Computed values

PBEsol run on Cd₃S₂Te (C2) (remark: doubtful: the cell and its end members may not have kept one structure) finished: energy of mixing from CdTe and CdS in the P3121 structure = 27.05 meV/atom
Hartree-Fock+SOC run on Pb₃S₄Sr (R3̄m), +1% strain along the [11̄00] axis, no transverse cell relaxation finished: theoretical smallest direct gap = 6.001 eV
PET-OMat-S (machine-learned potential) run on ordered Sn₀.₁₂₅Si₀.₈₇₅ (Cm) finished: volume = 22.0 Å³/atom
HSE06+D3 run on Bi₄S₃Sb₂ (P3̄m1) finished: theoretical band gap = 0.75 eV